Calculated properties

Task: estimate the r²SCAN+rVV10 result for monoclinic RbMn3O6 in C2/c, No. 15 (remark: the magnetic order is undecided).
Answer: total magnetic moment per atom 0.2 Bohr magnetons per atom

Task: estimate the r²SCAN+U result for NdFe3(BO3)4 in R32 (remark: 4f moments left out).
Answer: total magnetic moment per atom 0.0 Bohr magnetons per atom

Q: What does DFT (r2SCAN) give for NaNbO2 in P-6m2?
A: The total magnetic moment per atom is 0.0 Bohr magnetons per atom.

Task: estimate the r²SCAN+D4 result for triclinic TiCCl4F4 in P-1, No. 2.
Answer: total magnetic moment per atom 0.0 Bohr magnetons per atom

Task: estimate the DFT (r2SCAN) result for rhombohedral LaNi2Zn in R-3m, No. 166.
Answer: total magnetic moment per atom 0.0 Bohr magnetons per atom

Task: estimate the r²SCAN+D4 result for PaXeF7 in P1.
Answer: total magnetic moment per atom 0.0 Bohr magnetons per atom

Q: What does DFT-PBEsol give for Sc4Ta3N5 in P-3m1?
A: The total magnetic moment per atom is 0.0 Bohr magnetons per atom.

Q: What does DFT (r2SCAN) give for Cs3Fe2S4 in P2/m?
A: The total magnetic moment per atom is 0.0 Bohr magnetons per atom.

Q: What does DFT (r2SCAN) give for BaP2O6 in C2?
A: The total magnetic moment per atom is 0.0 Bohr magnetons per atom.

Task: estimate the DFT (r2SCAN) result for rhombohedral Ag3Pd3O8 in R-3m, No. 166 (remark: the magnetic order is undecided).
Answer: total magnetic moment per atom 0.0 Bohr magnetons per atom

Task: estimate the DFT (r2SCAN) result for orthorhombic CoSnSb in Pmn2_1, No. 31.
Answer: total magnetic moment per atom 0.0 Bohr magnetons per atom

Task: estimate the r²SCAN+D4 result for orthorhombic SiH2Cl2 in Cmc2_1, No. 36.
Answer: total magnetic moment per atom 0.0 Bohr magnetons per atom

Task: estimate the DFT (r2SCAN) result for tetragonal ReMnAl2 in P4mm, No. 99.
Answer: total magnetic moment per atom 0.0 Bohr magnetons per atom

Q: What does DFT (r2SCAN) give for orthorhombic Rb3YP2 in Ibam, No. 72?
A: The total magnetic moment per atom is 0.0 Bohr magnetons per atom.

Task: estimate the DFT (r2SCAN) result for orthorhombic HfCo6Ga6 in Immm, No. 71.
Answer: total magnetic moment per atom 0.0 Bohr magnetons per atom

Task: estimate the DFT-PBEsol result for rhombohedral Mg3Be2Zr2N6 in R-3m, No. 166.
Answer: total magnetic moment per atom 0.0 Bohr magnetons per atom